Calculated properties

Formula; Space group; System; Functional; Remark; Result
HfTiN; Cmmm; (010) slab, film thickness 15.0 Å; DFT (PBEsol); -; work function Φ 3.61 eV
GaAlNP; P3m1; (11-20) slab, film thickness 8.6 Å; HSE06 hybrid DFT; -; calculated E_g^dir 1.933 eV
K2Li8TaNbO10; P1; -; mBJ; doubtful; electron band mass 5.49 m₀
InGa2AlSb4; Pm; -; DFT (PBE); -; "cell length a 7.751 Å; unit-cell parameter b 4.470 Å; c lattice constant 7.755 Å; crystal density 5.037 g/cm^3; mean distance to the closest neighbouring atom 2.715 Å; mean interatomic distance between aluminum and its 4 nearest neighbouring atoms 2.710 Å"